Calculated properties

crystal	symmetry	functional	maximum spin moment within an atomic sphere [Bohr magnetons]
UBi2Rb3Te6	C2/m	r2SCAN+rVV10	2.82
VBa2O4	I4/mmm	r2SCAN+U	0.78